Compound & Case & Method & Remark & Shortest Ru–Ru bond [angstrom] & d$_{max}$(Ru–Ru) [angstrom] & Length of the shortest ruthenium–carbon bond to the adsorbate [angstrom] & Maximum Ru–C bond distance to the adsorbate [angstrom] \\
\hline
pristine ruthenium (0001) substrate & surface Ru atom (bonded to 9 Ru, and to 2 C of the adsorbate; 0.1 Å above the adsorbate-free surface's top heavy atom; one of 2 alike) beside reacted Pt(MeCp)Me3 (split into C2H6Pt (on Ru), C6H7 (on Ru) and CH3 (on Ru)), adsorption density 0.99 nm⁻² & r2SCAN+rVV10 & other products may be lower & 2.65 & 2.75 & 2.24 & 2.36 \\